[MS1] AgCuB2Se4 (space group I-4, #82) (remark: doubtful: the cell and its end members may not have kept one structure): enthalpy of mixing ΔH_mix from the I-42d end members CuBSe2 and AgBSe2 = 24.28 meV atom⁻¹